crystal; space group; system; theory; remark; result; measured
ZrHfO₄(1 0 0) surface; I4̄m2; 4.0 Å film; DFT-PBEsol; -; E_vac − E_CBM 2.97 eV; -
LaOBiTe₂; P4/nmm; -; DFT-HSE06; -; theoretical bandgap 1.04 eV; -
VSiC₂; R3m; -; DFT-PBEsol; -; "unit-cell edge length a 3.089 Å; length of lattice vector c 15.78 Å; mass per unit volume 3.937 g/cm³; mean NN distance 1.904 Å; minimum interatomic distance 1.874 Å"; -
orthorhombic CaCl2; Pnnm; Se substituting for Cl, 1 in 16; DFT-r2SCAN; -; "net spin magnetic moment per cell 1 μ_B; maximum atom-resolved spin moment 0.527 μ_B"; -
ZrTiN₂(1 1 0) surface; P4/mmm; 4.5 Å film; DFT-PBE; -; "mean NN distance 2.131 Å; distance between the top and bottom atomic planes of the slab 2.271 Å; minimum interatomic distance 2.077 Å"; -
alpha-Sc; -; -; DFT (LDA); -; "unit-cell edge length a 3.231 Å; length of lattice vector c 4.987 Å; mass per unit volume 3.311 g/cm³; mean NN distance 3.114 Å; average bond length from Sc to its 12 closest atoms 3.173 Å"; a = 3.308, c = 5.267 Å (hcp, 298 K), density = 2.989 g/cm³ (hexagonal close packed, 298 K)
Cu₂HfP₂; P3̄m1; Te_P, 1 in 12; MACE-MPA-0 (machine-learned potential); -; ΔE_sub 0.98 eV; -
Ga₂Al₃As₄Sb; R3m; -; PET-OMAD-S (machine-learned potential); -; "Hill shear modulus 33.17 GPa; modulus of elasticity (Hill average) 84.06 GPa; elastic stiffness constant C11 108.0 GPa; elastic stiffness constant C12 37.10 GPa; elastic stiffness constant C13 31.91 GPa; elastic stiffness constant C33 123.6 GPa"; -
ScInAlGaO₆; R3; -; MACE-MPA-0 (machine-learned potential); -; bulk modulus 183 GPa; -
InGaSe₂; P6₃mc; 2D form, 2 layers; HSE06@PBE; -; theoretical minimum direct band gap 1.753 eV; -
GaAlP₂; R3m; Gaᵢ×, 28-atom cell, from the pure elements; PET-OMat-S+D3(BJ) (machine-learned potential); -; formation enthalpy 3.19 eV; -
MnMoO₄(0 0 1) surface; P2/c; 7.1 Å film; DFT-r2SCAN; not the ground state; maximum atom-resolved spin moment 3.155 μ_B; -